Calculated properties

formula, symmetry, functional, rigidity modulus [GPa], Young's modulus E [GPa]
Mg6GeTe8, Imm2, r²SCAN+rVV10, 11, 30
As2MgO5, #2, DFT-r2SCAN, 18, 48
Ba2Ir5Mg3Sc8, #139, DFT-r2SCAN, 16, 39
Cu3Ti, #194, DFT-r2SCAN, 34, 95
LiBC (lithium borocarbide), #194, r²SCAN+rVV10, 142, 328
CdTe3Zn2, #9, r²SCAN+rVV10, 20, 54
Au4BrCs4K, #123, r²SCAN+rVV10, 11, 26
Cu4Pd12S4Se3, #217, DFT-r2SCAN, 39, 107
HfPd6Y, #194, DFT-r2SCAN, 73, 191
BaN4Ti3, #129, DFT-r2SCAN, 68, 175
O6Tl2W, #136, DFT-r2SCAN, 49.6, 135
Sc2NiGa2, Amm2, DFT-r2SCAN, 49, 126